Calculated properties

PBE predicts that ordered Sn0.2Si0.8C in Cm has a hole effective mass (harmonic mean over directions) of 0.632 mₑ.
r2SCAN gives ordered YAl0.5In0.5N2 in Pmm2 (remark: doubtful) a hole effective mass (harmonic mean over directions) of 0.549 mₑ.
r2SCAN predicts that AlTaO4 in Cmmm has a hole effective mass (harmonic mean over directions) of 1.633 mₑ.
PBE predicts that Y4NiPt3Sb4 in P-43m (remark: doubtful: the gap is so narrow that the bands may be inverted) has a hole effective mass (harmonic mean over directions) of 0.120 mₑ.
LDA predicts that a sheet of PbO in Pmn21 (3 layers) has a hole effective mass (harmonic mean over directions) of 2.319 mₑ.
PBEsol predicts that ordered Hg0.4Zn0.6S0.8Se0.2 in Imm2 has a hole effective mass (harmonic mean over directions) of 0.173 mₑ, a G_VRH of 24.06 GPa, an E_Hill of 64.60 GPa, a ν_H of 0.342 and a longitudinal wave speed c_L in a polycrystal of 4.083 km/s.
PBEsol gives ZrPtS4 in Imma a hole effective mass (harmonic mean over directions) of 0.706 mₑ.
PBE gives CdHgZn2S4 in P3m1 a hole effective mass (harmonic mean over directions) of 0.353 mₑ.
PBE+D3(BJ) gives Mg2Ge2AsP3 in C2 a hole effective mass (harmonic mean over directions) of 0.236 mₑ.
PBE gives K4BePAs in R3m (remark: doubtful) a hole effective mass (harmonic mean over directions) of 2.685 mₑ.
PBEsol predicts that Ta2NbVO10 in Pm has a hole effective mass (harmonic mean over directions) of 2.376 mₑ.
r2SCAN gives Pb2SO in Pmc21 a hole effective mass (harmonic mean over directions) of 0.494 mₑ.
PBE predicts that ordered LiZn0.25Cd0.75P in P-43m has a hole effective mass (harmonic mean over directions) of 0.181 mₑ, a G_VRH of 39.04 GPa, an E_Hill of 95.11 GPa, a highest zone-center phonon frequency of the computed cell of 338.5 cm^-1, an enthalpy of mixing ΔH_mix from the F-43m end members LiZnP and LiCdP of 6.300 meV/atom and a ν_H of 0.218.
RPBE gives ordered Ba0.5Sr0.5ZrO3 in Fm-3m (remark: doubtful) a hole effective mass (harmonic mean over directions) of 1.335 mₑ.
PBE+D3 gives Ga2Al3As4Sb in R3m (remark: doubtful: the gap is so narrow that the bands may be inverted) a hole effective mass (harmonic mean over directions) of 0.219 mₑ.
rev-vdW-DF2 predicts that an atomically thin sheet of Cu2WS2Se2 in Fmm2 (thickness of 2 layers) has a hole effective mass (harmonic mean over directions) of 0.586 mₑ.
PBE+D3(BJ) predicts that a sheet of MgZnCl4 in C2/m (1 layer) (remark: doubtful) has a hole effective mass (harmonic mean over directions) of 1.127 mₑ.
PBEsol predicts that Li2SbAsO6 in R3 (remark: doubtful) has a hole effective mass (harmonic mean over directions) of 3.107 mₑ.
r2SCAN+rVV10 predicts that In3Ga9TeSe2S9 in P31m has a hole effective mass (harmonic mean over directions) of 0.392 mₑ.
GLLB-SC gives PbSnSTe in R3m a hole effective mass (harmonic mean over directions) of 0.149 mₑ.
r2SCAN+D3(BJ) gives tetradymite (Bi2Te2S) in R-3m a hole effective mass (harmonic mean over directions) of 0.197 mₑ.
rev-vdW-DF2 gives Ge4S2SeTe in Pm a hole effective mass (harmonic mean over directions) of 0.450 mₑ.
PBEsol predicts that ordered Sn0.75Ge0.25O2 in I-42m has a hole effective mass (harmonic mean over directions) of 6.379 mₑ.
LDA gives an atomically thin sheet of 2H-WSSe (thickness of 2 layers) a hole effective mass (harmonic mean over directions) of 1.127 mₑ.
LDA predicts that an atomically thin sheet of BiTeCl in P63mc (layer count 1) (remark: doubtful) has a hole effective mass (harmonic mean over directions) of 0.462 mₑ.
GLLB-SC gives SnZnSe2 in R3m a hole effective mass (harmonic mean over directions) of 0.412 mₑ.
PBEsol predicts that LiBaGaP2 in I-4m2 has a hole effective mass (harmonic mean over directions) of 0.253 mₑ.
WC predicts that CaH2GeO4 in I-42d has a hole effective mass (harmonic mean over directions) of 2.563 mₑ.
GFN1-xTB (tight binding) gives Cu6Br2FI3 in P31m (remark: doubtful) a hole effective mass (harmonic mean over directions) of 1.179 mₑ.
rVV10 predicts that an atomically thin sheet of ordered InSe0.5S0.5 in R3m (thickness of 4 layers) has a hole effective mass (harmonic mean over directions) of 2.302 mₑ.
PBEsol gives Pb3ZrHfSnO9 in Pm a hole effective mass (harmonic mean over directions) of 0.762 mₑ and an enthalpy of mixing ΔH_mix from the Amm2 end members Pb3ZrSn2O9 and Pb3ZrHf2O9 of -4.032 meV/atom.
LDA gives ZnCdAl4O8 in F-43m a hole effective mass (harmonic mean over directions) of 0.875 mₑ, a G_VRH of 81.78 GPa, an E_Hill of 215.8 GPa, a highest zone-center phonon frequency of the computed cell of 847.2 cm^-1, an enthalpy of mixing ΔH_mix from the Fd-3m end members ZnAl2O4 and CdAl2O4 of 17.53 meV/atom and a ν_H of 0.319.